First-principles data

HF-adsorbed a-Al2O3 (14.4 HF/nm², initially bare surface), removal of one surface atom as H2O(g), surface unit cell of 1.11 nm²; RPBE//r2SCAN+rVV10 (remark: not checked against measurements; a rebuilt layer, which a real surface needn't reach; an upper bound; one patch of a glass that a learned potential made; the slab may be too thin); minimum removal energy over the sites sampled, any ligands coming from the surface 0.22 eV